{"formula": "Nb2Pd", "sg": "Fmmm", "xc": "rev-vdW-DF2", "B0 [GPa]": 192}
{"formula": "VNi", "sg": "P4/mmm", "case": "+1% [001] uniaxial strain, lateral dimensions fixed", "xc": "MEAM (force field)", "energy relative to the unstrained structure [meV per atom]": 1.664, "uniaxial stress (tension positive) [GPa]": 4.256}
{"formula": "W2VSe4Te2", "sg": "P3m1", "case": "-3% biaxial strain parallel to (0001)", "xc": "HSE06+D3(BJ)", "magnetic moment per atom [μB per atom]": 0.12}
{"formula": "Cu4S3", "sg": "I41/amd", "xc": "GGA-PBEsol", "cell volume per atom [A^3/atom]": 18.6}
{"formula": "NaAlS2", "sg": "R3m", "xc": "HSE", "ρ [g cm⁻³]": 2.429, "mean distance to the closest neighbouring atom [angstrom]": 2.483, "lattice parameter a [angstrom]": 3.562, "unit cell dimension c [angstrom]": 21.30, "average Na-site bond length (4 nearest neighbors) [angstrom]": 2.726}
{"formula": "TiTaNbMo6", "sg": "P312", "case": "+1.5% biaxial strain parallel to (0001)", "xc": "r²SCAN", "cell volume per atom [A^3/atom]": 16.3}
{"formula": "Sc4Si2N", "sg": "I4/mmm", "xc": "GGA-PBEsol", "ΔEf [eV per atom]": -1.09}
{"formula": "CaMoO4", "sg": "P4/nbm", "xc": "LAK", "remark": "doubtful: it includes the strain energy of another functional's geometry", "ΔEf [eV per atom]": -2.85, "experimental value": "CaMoO4 (I41/a): formation enthalpy -1541.4 kJ/mol (single crystal, 298 K)"}